Calculated properties

formula; space group; case; theory; remark; result; expt.
trigonal Sc3Te2Se; P-3m1; -1.5% uniaxial deformation along [0001]; rev-vdW-DF2; -; average volume per atom 23.3 Å³ per atom; -
monoclinic ordered Na0.5Li0.5MgI3; Cm; -; PET-MAD-S 1.6 (machine-learned potential); -; K0 13 GPa; -
monoclinic BeCuGaSe3; Cm; -; PBEsol; -; K0 73 GPa; -
trigonal CuPd2In3; P-3m1; -; LDA; -; density of electronic states g(E) within roughly 0.2 eV on either side of the Fermi level 0.247 states/eV per atom; -
MgZn2O3; Immm; -; r2SCAN; -; "theoretical density 5.850 g/cm³; ⟨dNN⟩ 2.113 Å; lattice parameter a 3.009 Å; b-axis length 4.250 Å; lattice parameter c 9.014 Å; smallest separation between any zinc atom and another atom 2.125 Å"; -
monoclinic ordered Li2ZrSe1.5S1.5; Cm; -; PBEsol0+SOC; -; calculated lowest direct bandgap 2.434 eV; -
CsLuSTe; R3m; -; PET-OMat-S (machine-learned potential); -; average volume per atom 33.1 Å³ per atom; -
PbZrF6; Fm-3m; -; LDA; -; formation energy per atom -3.42 eV atom⁻¹; -
tetragonal ordered GaAs0.25Sb0.75; P-4m2; -; TM; -; formation energy per atom -0.12 eV atom⁻¹; -
Cs2ZnF5; P4/mmm; -1% biaxial strain in the (001) plane; r2SCAN+SOC; -; "ΔE vs. the undeformed cell 0.360 meV/atom; mean biaxial stress (tension positive) -0.306 GPa"; -
orthorhombic ordered Sr0.5Ca0.5NiAgSi2; C222; -; r2SCAN; -; average volume per atom 17.6 Å³ per atom; -
hexagonal Zr2Te; P63/mmc; fixed Zr2Se cell; PBEsol; -; density of electronic states g(E) within roughly 0.2 eV on either side of the Fermi level 0.405 states/eV per atom; -
cubic BaIBr; F-43m; -; PET-OMat-S+D3(BJ) (machine-learned potential); -; average volume per atom 42.6 Å³ per atom; -
tetragonal Ag2CdZrS4; I-42m; -; r2SCAN; without LO-TO splitting; top zone-centre optical mode 362 1/cm; -
trigonal W3VSi2C6; P3m1; -; r2SCAN; -; density of electronic states g(E) within roughly 0.4 eV on either side of the Fermi level 0.475 states/eV per atom; -
cubic Pd2Si; Fm-3m; -; PBEsol+DMFT; -; "largest persistent d-electron local moment in the paramagnet 0.025 μ_B; instantaneous d-shell moment (maximum over sites) 0.755 μ_B; mass enhancement factor 1.021"; -
TiHg; P4/nmm; -; WC; doubtful; "density of electronic states g(E) within roughly 0.2 eV on either side of the Fermi level 0.830 states/eV per atom; average Fermi velocity 3.389 10⁵ m/s"; -
monoclinic ordered Ta0.5Nb0.5PtAu4; C2/m; -; PET-OMat-S (machine-learned potential); without LO-TO splitting; top zone-centre optical mode 178 1/cm; -
monoclinic Zr2GaC; C2/m; -; BEEF-vdW; -; average volume per atom 17.1 Å³ per atom; -
stannite Cu2HgGeS4; -; -2.25% axial strain along [110] at fixed cross-section; PBE0; -; "calculated lowest direct bandgap 1.944 eV; ΔE vs. the undeformed cell 4.177 meV/atom; longitudinal stress in uniaxial tension (+) or compression (−) -2.980 GPa"; unstrained Cu2HgGeS4 (high-temperature orthorhombic, Pmn21): band gap 1.6 eV
TiTaCSi; Pmm2; -; r2SCAN+SOC; doubtful: it includes the strain energy of another functional's geometry; formation energy per atom -0.33 eV atom⁻¹; -
orthorhombic ordered Sc0.25Al0.75N; Amm2; under biaxial strain of +2% in the (010) plane; r2SCAN; -; "d_max from Sc to its first coordination shell 2.072 Å; lattice strain Δd/d0 of the (010) planes -1.223 %"; -
orthorhombic YCoAl2; Cmcm; fixed YPdAl2 cell; PBEsol+DMFT; -; calculated band-gap energy 0.00 eV; -
trigonal ordered Ti0.8Zr0.2SSe; P3m1; -; r2SCAN+rVV10; -; density of electronic states g(E) within roughly 0.4 eV on either side of the Fermi level 0.264 states/eV per atom; -